DFT results

Crystal; Space group; Functional; Canting angle of the magnetic moments [degrees]; Canting-induced net magnetic moment per magnetic atom [μ_B]
CrMoF6; P21/c; r2SCAN with spin-orbit coupling; 4.11; 0.214
TlFeO3; Pnma; r2SCAN+U with spin-orbit coupling; 0.58; 0.047
MoClF2; Imma; r2SCAN with spin-orbit coupling; 1.69; 0.080